Calculated properties

| crystal | space group | theory | remark | result |
|---|---|---|---|---|
| Be3MgO4 | Pm | GGA-PBEsol | without LO-TO splitting | highest phonon wavenumber at q = 0 (without LO–TO splitting) 898 cm⁻¹ |
| Mn2AsCl | P4mm | MS2 | - | largest local magnetic moment (spin contribution) 3.732 Bohr magnetons |
| TaPdGe | P4/nmm | r²SCAN+rVV10 | - | near-Fermi-level density of states (DOS, window half-width ≈ 0.2 eV) 0.619 states/eV per atom |
| K2Co2Nb4O13 | C2/m | r²SCAN | - | total magnetic moment per atom 0.29 μ_B/atom |